{"compound": "low-density amorphous InGaZnO4 (5.24 g/cm³)", "system": "Zn atom (bonded to 4 O; to 5 O without the defect; 2.24 Å from the defect) at an O vacancy holding one H (charge +1; as H on metal; the missing O was bonded to 2 In and 1 Zn; nearest metals In at 2.0 Å, In at 2.1 Å, Zn at 2.2 Å, Zn at 3.1 Å and Ga at 3.2 Å)", "method": "HSE06 on r2SCAN geometries", "remark": "such values missed their lab check; a learned potential made the glass", "⁶⁷Zn C_Q [MHz]": 25.4}